Computed values

formula & symmetry & system & functional & remark & formation energy [eV per atom] \\
\hline
Ni5In & Cmmm & spins ferromagnetic & DFT-PBEsol & - & -0.04 \\
W$_{4}$NbSi$_{3}$C$_{8}$ & P3m1 & - & SCAN & doubtful: it includes the strain energy of another functional's geometry & 0.33 \\
In$_{2}$Co & Fddd & - & DFT-PBEsol & - & -0.02 \\
IrTiO$_{4}$ & Pmmm & - & DFT-HSE06 & doubtful: it includes the strain energy of another functional's geometry & -1.93 \\
SbGaH6 & Fm-3m & - & DFT-HSE06 & doubtful: it includes the strain energy of another functional's geometry & 0.39 \\
SnMoHfS$_{6}$ & Cm & - & TM & doubtful: it includes the strain energy of another functional's geometry & -0.89 \\
BiAlPb$_{2}$O$_{6}$ & Fm$\bar{3}$m & - & SOGGA & - & -1.46 \\
NbSi & Amm2 & - & DFT (LDA) & doubtful: it includes the strain energy of another functional's geometry & -0.39 \\
Mo$_{2}$As$_{2}$P & Imm2 & Imm2 order with 10% unlike pairs & MACE-MPA-0 (machine-learned potential) & - & -0.26 \\
Zn$_{3}$SiS$_{2}$F$_{6}$ & P$\bar{3}$m1 & - & SevenNet-l3i5+D3(BJ) (machine-learned potential) & - & -1.95 \\
ZnMn$_{3}$Ca$_{4}$ & Pmm2 & - & SevenNet-0 (machine-learned potential) & doubtful: it relaxed to a cell whose proportions differ from the given one's by over 8% & 0.33 \\
SnIn$_{2}$Te & I$\bar{4}$2d & - & OFR2 & doubtful: it includes the strain energy of another functional's geometry & -0.18 \\
BaBe2NiB2O6F2 & P-3 & - & DFT-HSE06 & - & -2.87 \\
Gd2Ni8SiGe & Immm & - & SOGGA & doubtful: it includes the strain energy of another functional's geometry & -0.59 \\
MgZrN2 & I41/amd & - & DFT-HSE06 & doubtful: it includes the strain energy of another functional's geometry & -1.54 \\
HgLi$_{8}$ & I4/mmm & - & DFT-r2SCAN & - & -0.14 \\
RuGe & C2/m & - & SevenNet-l3i5 (machine-learned potential) & - & -0.22 \\
PbScIO$_{6}$ & P312 & - & MS-B86bl & - & -1.35 \\
Co6RhNi & Pmm2 & - & DFT-PBEsol & - & 0.02 \\
MnFeCo4Ga2 & P4/mmm & - & DFT-PBEsol & - & -0.25 \\
Sn$_{4}$CuNi$_{2}$Co & P3m1 & - & r2SCAN+rVV10 & - & -0.09 \\
Al$_{4}$BN$_{4}$Sb & R3m & - & vdW-DF3-opt2 & doubtful: it includes the strain energy of another functional's geometry & -0.89 \\
AlPSSe$_{3}$ & P1 & - & MACE-MPA-0+D3(BJ) (machine-learned potential) & - & -0.43 \\
ordered Cd$_{0.5}$Hg$_{0.25}$Mg$_{0.25}$Te & Cm & - & PET-OMat-S (machine-learned potential) & - & -0.49 \\